Computed values

Crystal  Space group  System  Theory  Remark  Result
W((CH3)3CN) adsorbed on Si-terminated tetragonal WSi2(112)  -  -  rev-vdW-DF2  -  minimum bond length from adsorbed-species tungsten to surface silicon 2.51 angstrom; nearest-neighbor distance from adsorbate W to surface W 3.29 angstrom; adsorbate C–C bond length 1.54 angstrom; intra-adsorbate W–N bond length 1.77 angstrom; intra-adsorbate C–N bond length 1.43 angstrom
gas-phase reaction Al(CH3)Cl2 → AlCl2 + CH3  -  -  a collision-limit estimate on PBE0-D3(BJ) with Lindemann falloff  not checked against measurements  upper bound on the rate constant as log10(k/s⁻¹), 300 °C, 100 Pa N₂ -13.2
single nickel solute atom on a substitutional site 2.3 Å below the (111) surface of platinum  -  -  RPBE on rescaled rev-vdW-DF2 geometries  the same calculation in rev-vdW-DF2 missed its lab check on pure metals; magnetic, but relaxed without spin  substitution energy relative to bulk Pt and ferromagnetic bulk Ni -0.28 eV
t-Hf₀.₅Zr₀.₅O₂:Sc (P42/nmc) with 6.25% Sc on the cation sublattice and 1.56% charge-compensating V_O on the O sublattice  -  lattice-matched to the polar phase's (001) plane under -1% biaxial strain, own minimum-energy orientation, cation disorder from a single Hf₁₅Zr₁₅Sc₂O₆₃ SQS  r2SCAN+rVV10  -  cell volume divided by the number of cation sites 32.87 Å³; σin-plane, mean (+ tensile, − compressive) -2.8 GPa
oxidation by aqueous H₂O₂ of the Si–Si bond in silicon modeled as a Si(SiH₃)(OH)₂–SiH₃ cluster  -  stepwise oxidation mechanism, 3 additional explicit waters, etchant concentration 1 mol/L  DLPNO-CCSD(T)/CBS//B3LYP-D4 plus ωB97M-V/SMD solvation  this method missed its lab check  ΔG of the reactant complex vs. separated reactants (25 °C) 24.6 kJ/mol; G_rel of the 1st intermediate (adduct, T = 25 °C, referenced to separated reactants) 84.6 kJ/mol; relative Gibbs energy of TS2 (hydrogen transfer, 25 °C, separated reactants as zero) 93.3 kJ/mol; ΔG of the second intermediate vs. separated reactants (adduct, 25 °C) 53.9 kJ/mol; Gibbs energy of the third transition state relative to the separated reactants (Si-O forms, Si-Si breaks, O-O breaks and 3 H transfers, 25 °C) 85.1 kJ/mol; ΔG of the product complex vs. separated reactants (25 °C) -538.5 kJ/mol
Ti substitution for Co at the Σ11 (113)[11̄0] symmetric tilt GB in fluorite CoSi₂  -  A = 0.94 nm² per solute  RPBE  not checked against measurements; the solute relaxes over 1 Å off that site  segregation energy at the most stable site, relative to a substitutional site in bulk CoSi₂ (negative = favorable segregation) -1.22 eV
HCHO adsorbed on the Co/Si-terminated CoSi(100) surface  -  -  rev-vdW-DF2  this method missed its lab check  energy of adsorption (negative = exothermic) -1.47 eV; formation energy referenced to gas-phase CH₄, H₂O and H₂ 0.87 eV
amorphous Ga-Zn oxide (Ga:Zn = 1:2)  -  Ga atom (bonded to 4 O; 3.96 Å from the defect) at an O vacancy holding one H (charge +1; as H on metal; the missing O was bonded to 4 Zn; nearest metals Zn at 1.8 Å, Zn at 2.0 Å, Zn at 2.5 Å, Zn at 3.0 Å and Ga at 3.0 Å)  r²SCAN  not checked against measurements; a learned potential made the glass; without the cell's charged background, about 0.2 eV higher per unit of positive charge; with the core hole its sign may differ  Ga 1s binding energy shift in the initial-state approximation, relative to the Ga mean in the pristine film 0.05 eV; change in the atom's initial-state Ga 1s binding energy on introducing the defect 0.47 eV
gas-phase dissociative ionization e⁻ + SnMe3(SiCl3) → SnMe2(SiCl3)⁺ + CH3 + 2 e⁻  -  -  B2GP-PLYP-D3(BJ)//ωB97X-D3(BJ)  not checked against measurements  thermochemical threshold at 0 K 9.62 eV
bare Co(0001)  -  bis(ethylcyclopentadienyl)ruthenium adsorbed on a full inhibitor layer of butanethiol (bound by BuSH → C4H9S* + ½ H2; 6.1 per nm²), less one molecule per cell,, 1.47 nm² cell  rev-vdW-DF2//r2SCAN+rVV10  not checked against measurements  molecular adsorption energy (negative if bound) -0.49 eV
polar orthorhombic (Pca21) ZrO2 with Cd on 6.25% of the cation sites and compensating vacancies on 3.12% of the O sites  -  stress-free, one quasi-random Zr30Cd2O62 cell, uniform polarization reversal through the tetragonal structure  r²SCAN  not checked against measurements  polarization switching barrier 31.6 meV per formula unit; energy difference between the reversed and initial states at fixed dopant positions 23.9 meV per formula unit; spontaneous polarisation along c, taken as half the switched charge 43.2 μC cm⁻²
alpha-quartz SiO₂  P3₂21  C(O), charge +2, atom: O with 1 C at 1.28 Å and 1 Si at 1.79 Å, 1.2 Å from the defect  r2SCAN ΔSCF  such values missed their lab check  O 1s initial-state CLS vs. defect-free bulk 4.79 eV
HfO₂ with the monoclinic P21/c structure and dual cation substitution by Sc (12.5%) and Ta (12.5%)  -  zero stress, one Hf₂₄Sc₄Ta₄O₆₄ special quasirandom structure (SQS)  r2SCAN+rVV10  -  mass density 9.535 g/cm³; effective phonon frequency of the polar modes 346 cm^-1
Al-site S in the Σ5 (310)/[001] symmetric tilt GB of RuAl with the CsCl structure  -  segregant areal density 3.55 nm^-2  LAK + Landauer transport  the same calculation in r2SCAN missed its lab check on pure metals' clean boundaries; may not be converged  increase in resistance-area product over the clean boundary 0.17 fΩ m²; AR 2.74 fΩ m²; average reflection probability R 78.1 %; G/A (Landauer) 0.2854 ×10¹⁵ S/m²
Be₁₇Hf₂  R3̄m  r²SCAN geometry  r²SCAN  -  ballistic conductance per unit area across the (0001) plane 0.401 ×10¹⁵ S/m²; ballistic conductance per unit area across the (101̄0) plane 0.415 ×10¹⁵ S/m²; ballistic conductance per unit area across the (112̄0) plane 0.406 ×10¹⁵ S/m²; ballistic conductance per unit area across the (101̄1) plane 0.414 ×10¹⁵ S/m²
elementary step acac* → CH₃C(O)CHC(CH₂)O* + H* on the (101̄5) surface of ruthenium  -  acac: acetylacetonate  r2SCAN+rVV10//rev-vdW-DF2  the same calculation in rev-vdW-DF2 missed its lab check  energy barrier for the surface reaction from the adsorbed initial state 0.46 eV
bare Mo(110)  -  bis(ethylcyclopentadienyl)ruthenium adsorbed on a full inhibitor layer of pyridine (bound by pyridine → C5H4N* + ½ H2; 4.6 per nm²), less one molecule per cell,, 1.54 nm² cell  transition-state theory on r2SCAN+rVV10  not checked against measurements; with estimated vibrations  kB T² d ln k_des/dT for molecular desorption at 250 °C 0.75 eV; log10 of the pre-exponential factor for molecular desorption in s⁻¹ at 250 °C 18.2; log10(k_des/s⁻¹) for molecular desorption at 150 °C 9.3; log10(k_des/s⁻¹) for molecular desorption at 250 °C 11.1; log10(k_des/s⁻¹) for molecular desorption at 350 °C 12.2
amorphous MoO₃ with 4.1 × 10¹⁴ OH/cm² (model of Mo native oxide)  -  reaction O-H* + Hf(NMe2)4 → O-Hf(NMe2)3* + HNMe2 (Hf(NMe2)4 = tetrakis(dimethylamido)hafnium) at a full inhibitor layer of acetic acid (bound by AcOH + OH* → C2H3O2* + H2O; 4.1 per nm²), less one molecule per cell,, 1.46 nm² supercell  HSE06-D3(BJ)//r2SCAN+rVV10  not checked against measurements; a structure isn't fully relaxed; its electronic state is in doubt; one patch of a glass that a learned potential made; the reference layer relaxed to a lower form  final-state energy with products adsorbed, relative to reactants at infinite separation -2.72 eV; reaction energy between isolated reactants and isolated products -1.93 eV
TaHBr4 adsorbed on Al-terminated Al3Ta(110)  -  -  optB88-vdW//rev-vdW-DF2  the same calculation in rev-vdW-DF2 missed its lab check  formation energy (reference species: Ta(s), HBr(g), H₂(g)) -5.99 eV
amorphous ternary oxide containing indium and gallium in a mole ratio of 1 to 2  -  In atom (neighbours O at 2.11, 2.15, 2.20, 2.31 and 2.63 Å; H at 1.75 Å; nearest metal Ga at 3.10 Å; 1.75 Å from the defect) at interstitial H (charge -1; as H on metal; nearest metals In at 1.8 Å, In at 2.0 Å, Ga at 2.8 Å, In at 3.0 Å and In at 3.6 Å)  r²SCAN  not checked against measurements; a learned potential made the glass; usually not the lowest form at this charge; includes a lasting rearrangement of the glass; without the cell's charged background, about 0.2 eV higher per unit of positive charge; with the core hole its sign may differ  In 1s binding energy shift in the initial-state approximation, relative to the In mean in the pristine film 0.18 eV; change in the atom's initial-state In 1s binding energy on introducing the defect -0.19 eV
amorphous In-Ga-Zn oxide (In:Ga:Zn = 3:1:1)  -  H on metal at an O vacancy holding one H (charge +1)  r²SCAN  such values missed their lab check, which had only other elements; a learned potential made the glass; some sites include a lasting rearrangement of the glass  size of the quadrupole coupling C_Q of ²H (mean over the 3 sites where it's bonded to 1 In and 1 Zn) 0.045 MHz
amorphous Ga-Zn oxide (Ga:Zn = 1:1)  -  O atom (bonded to 1 Ga and 3 Zn at 1.83 to 2.07 Å), defect-free, quenched sample 1  LAK on r2SCAN geometries  such values missed their lab check; a learned potential made the glass  ¹⁷O quadrupole coupling C_Q (eQV_zz/h) 2.69 MHz
4H-SiC  -  Cu(C), neutral defects on carbon k sites in 4H, 3 unpaired spins each, orientationally averaged  HSE06 (partly with r2SCAN force constants) + T-matrix and Boltzmann transport  the same calculation in r2SCAN missed its lab check; leaves out scattering by the defect's spin or reorientation; from a small supercell, whose images affect the defect strongly  lattice contribution to the thermal conductivity at 300 K with 1 × 10¹⁷ defects per cm³ 466 W m⁻¹ K⁻¹; κ_lat(300 K) at a defect concentration of 1×10¹⁸ cm⁻³ 435 W m⁻¹ K⁻¹; phonon contribution to the thermal conductivity at 300 K with 1 × 10¹⁹ defects per cm³ 340 W m⁻¹ K⁻¹; phonon thermal conductivity at 300 K and a defect density of 1 × 10²⁰ cm⁻³ 176 W m⁻¹ K⁻¹
interstitial O in a non-crystalline In-Ga-Zn mixed oxide (In:Ga:Zn = 1:4:1 by moles of metal)  -  at a site where it rests at charge 0 as a peroxide ion, with O bonded to In at 2.17 Å, In at 2.23 Å, and O bonded to Ga at 1.93 Å, Ga at 2.02 Å, Fermi level at the conduction band minimum, against ½O2  HSE  a learned potential made the glass; not checked against measurements, and a related check on crystals missed; a single hole may be bound too weakly; one site in one model  energy required to form the defect in charge state -1 0.18 eV